Computed values

r²SCAN gives O at the (10-11)[1-210] symmetric tilt grain boundary of hcp Ru (area per solute atom of 0.66 nm²) (remark: this method missed its lab check) a segregation energy from interstitial solution in bulk ruthenium to the energetically most favourable site (negative if bound) of -0.85 eV.

r²SCAN gives H at the coincidence interface of Ru(0001) with TiN(001) (one solute atom per 1.01 nm², matched at 16:11 surface cells, rotated by 4.3°, TiN strained by 3.1% and -0.2%) (remark: not checked against measurements; an idealized interface, with no sites tried inside the TiN) a segregation energy from interstitial solution in bulk ruthenium to the energetically most favourable site (negative if bound) of -0.14 eV.

r²SCAN predicts that oxygen segregated at the Ru(0001)∥Ta-terminated WC-type TaN(0001) coincidence interface (solute at the most stable interstitial site, one per 1.01 nm², 16:13 coincidence cell, 13.9° rotation, TaN strained by 2.2% and 2.2%) (remark: not checked against measurements; an idealized interface, with no sites tried inside the TaN) has a segregation energy relative to an interstitial site in bulk Ru (negative = favorable segregation) of -3.89 eV.